According to HSE06 on r2SCAN geometries, silver interstitial in methylated silica glass (SiCOH) with two methyls per three silicon atoms (mean over cells' lowest sites) (remark: not checked against measurements; the glass is a bond-switching model; this method may prefer other sites; inside a band) has an E(2+/+) - E$_{VBM}$ of -0.47 eV. At the r2SCAN+rVV10 on rescaled PBEsol geometries level, the open [11$\bar{2}$] step on the (111) surface of Ni [Fm$\bar{3}$m, no. 225] (unreconstructed, one layer high, from the vicinal (354) surface with terraces 9.8 Å wide) (remark: such dipoles came out smaller than the few measured ones) shows a step-induced dipole moment μ per edge repeat (μ > 0 lowers the work function) of 0.311 D. According to HSE, nitrogen incorporated on the oxygen sublattice adjacent to nitrogen incorporated on the oxygen sublattice (N$_\text{O}$–N$_\text{O}$) in HfO$_2$ [Pca2$_1$, no. 29] (charge +1, spin 1/2, on the O site with 3 Hf at a mean 2.10 Å and the O site with 3 Hf at a mean 2.10 Å, about C1 symmetry, nucleus: O with 4 Hf at 2.14 to 2.25 Å, 3.0 Å from the atom with the most spin) (remark: the electron may be partly the host's own) has an oxygen-17 hyperfine interaction tensor eigenvalue closest to zero of -2.86 MHz, a ¹⁷O principal hyperfine coupling constant (middle by magnitude) of -2.87 MHz, a largest-magnitude principal value of the ¹⁷O hyperfine tensor of -6.60 MHz and a core-polarisation term of the isotropic ¹⁷O HFCC of 0.78 MHz. According to rev-vdW-DF2, CHOH on acac-precovered Rh(111) (1.3 acac/nm²) (1.57 nm² cell, acac: acetylacetonate) has a total net Bader charge summed over the adsorbate atoms of -0.08 e, a work function change upon adsorption, ΔΦ of -0.01 eV and an ω$_{max}$ of the adsorbate (harmonic) of 2741 cm-1. According to r2SCAN+rVV10, the reaction Si-H + H2S → Si-SH + H2 of one molecule with one Si-H bond in hydrogenated amorphous silicon, with 10% H (modelled as H12Si108) (at one 1.49 Å bond picked as typical, with the attacked Si bonded to 2 H and 2 Si, and the leaving H to 1 Si, with the molecule beside it, before it reacts) (remark: a learned potential made the glass) has a net Bader charge of the silicon atom under attack of 1.32 e, a QTAIM charge of the leaving H atom of -0.65 e, a Bader charge of the molecule-derived S of 0.02 e and a Bader charge of the transferred hydrogen of -0.05 e. At the rev-vdW-DF2 level, a 4-layer stack of GaSe in AbbA CaaC AccA CbbC stacking (sites lettered from the bottom, anions in capitals) (remark: not checked against measurements; sensitive to the choice of valence shells) shows an interlayer binding energy E$_b$ per interface of 15.58 meV/Å². According to GGA-PBEsol, PbTiO$_3$ with the perovskite structure ((110) film at 0% biaxial strain, space group P1, pseudocubic axes a ≤ b, single domain at 0 K and fixed strain) (remark: the same calculation in r2SCAN+rVV10 missed its lab check; the cell is polar, so this may be a frozen ferroelectric's response) has a lowest principal static dielectric constant of 27.9, an intermediate principal static dielectric constant of 123 and a static relative permittivity ε$_r$ (maximum principal value) of 271. At the DD-PBE0 on HSE06 geometries level, substitutional arsenic adjacent to substitutional sulfur (As$_\text{Si}$–S$_\text{Si}$) in Si-I (charge 0, spin 1/2, about Cs symmetry, nucleus: Si with 1 S at 2.30 Å and 3 Si at 2.33 to 2.35 Å, with the most spin, mean of 2 alike) (remark: the cell is far too small for this state) shows a spin density integrated over the atom's Voronoi cell of 0.089 electrons. According to r²SCAN, vacancy-assisted gold migration in Ta$_2$AlC [P6$_3$/mmc, no. 194] (on Al's site, paired with a vacancy of Al) (remark: not checked against measurements) has a solute–vacancy binding energy (positive = attractive) of -0.12 eV. At the PBEsol on r2SCAN+rVV10 geometries level, a short-circuited TiN(111)/Hf$_{0.5}$Zr$_{0.5}$O$_2$(001)/TiN(111) capacitor with a polar Pca2_1 film and Ti-terminated electrodes (8 cation planes thick, ordered alloy, rock-salt TiN strained to fit the film, abrupt single-domain model, polarization counted from cubic fluorite, with La in place of all the outermost cations and 1/2 O removed for each outermost cation at its top interface, polarized away from the top interface) (remark: not checked against measurements; the film became distorted at an interface; the reference film became distorted at an interface) shows a top-interface n-type SBH change from its stoichiometric value of 0.82 eV. At the r2SCAN with semicore states level, an O atom (bonded to 4 Ga at 1.88 to 2.04 Å) in a-GaZnO (Ga:Zn = 5:1) (defect-free, quenched sample 3) (remark: such values missed their lab check; a learned potential made the glass; the sign means little, as η is near 1) shows a ¹⁷O C_Q of 2.70 MHz. At the transition-state theory on HSE06-D3(BJ)//r2SCAN+rVV10 level, the ligand transfer F* + AlCl(CH3)2 → CH3* + AlFCl(CH3), which hands CH3 to a top Sc atom (originally bonded to 6 F) on ScF$_3$(100) (6-fold coordinated site) (1.62 nm² cell) (remark: r2SCAN+rVV10 missed its lab check on barriers; a higher saddle may lie on the way; the products lie above the transition state) shows a log10 of the rate constant for crossing the barrier from the initial state, in s⁻¹, at 150 °C of 4.4, a log10 of the rate constant for crossing the barrier from the initial state, in s⁻¹, at 250 °C of 6.0 and a log10 of the rate constant for crossing the barrier from the initial state, in s⁻¹, at 350 °C of 7.0. According to transition-state theory on rev-vdW-DF2//r2SCAN+rVV10, the reaction SiH2Cl* → SiH2* + Cl* (decomposition of an adsorbed fragment; the group's Cl moves to a surface Ge atom that is three or more bonds from its site, and its Si atom bonds to a surface Ge atom that is two bonds from its site) at the two atoms of one dimer (Ge-SiH2Cl and Ge-Cl) on otherwise clean Ge(001)-2×1, strained by −3.0% in its plane (2.41 nm² cell) (remark: r2SCAN+rVV10 missed its lab check on barriers; a higher saddle may lie on the way; a state with two lone dangling bonds may have a lower, spin-polarized form; other bonds change too; the reference surface relaxed to a lower form) has a log10 of the rate coefficient for crossing the barrier, in s⁻¹, at 300 °C of 3.5, a log10 of the rate coefficient for crossing the barrier, in s⁻¹, at 400 °C of 4.8 and a log10 of the rate coefficient for crossing the barrier, in s⁻¹, at 500 °C of 5.7. At the transition-state theory on RPBE with r2SCAN+rVV10's prefactor level, a single fluorine adatom on a bare NiAl(110) surface (remark: the same calculation in r2SCAN+rVV10 missed its lab check on barriers) shows a hop frequency per pathway in the second easiest direction at 25 °C of 2e-07 s⁻¹, a hop frequency per pathway in the second easiest direction at 100 °C of 0.0013 s⁻¹, a hop frequency per pathway in the second easiest direction at 250 °C of 30 s⁻¹ and a hop frequency per pathway in the second easiest direction at 400 °C of 7800 s⁻¹. At the HSE level, yttrium incorporated on the aluminum sublattice adjacent to zirconium incorporated on the aluminum sublattice (Y$_\text{Al}$–Zr$_\text{Al}$) in wurtzite AlN [P6$_3$mc, no. 186] (charge -1, spin 1, about Cs symmetry, nucleus: Al with 4 N at 1.83 to 1.90 Å, 3.2 Å from the atom with the most spin, mean of 2 alike) (remark: sensitive to the k-mesh; the isotropic part lacks core polarization) shows a ²⁷Al isotropic hyperfine coupling constant of 13.3 MHz and a b(²⁷Al) = (A$_∥$ − A$_{iso}$)/2 of 0.85 MHz. According to transition-state theory on rev-vdW-DF2 with r2SCAN+rVV10's prefactor, a single Au atom adsorbed on the bare ($\bar{1}$11) surface of monoclinic ZrO$_2$ (remark: the same calculation in r2SCAN+rVV10 missed its lab check on barriers) has a single-path hopping rate in the most favorable direction at 25 °C of 1.5e+07 s⁻¹, a single-path hopping rate in the most favorable direction at 100 °C of 1.6e+08 s⁻¹, a single-path hopping rate in the most favorable direction at 250 °C of 2.4e+09 s⁻¹ and a single-path hopping rate in the most favorable direction at 400 °C of 1.1e+10 s⁻¹.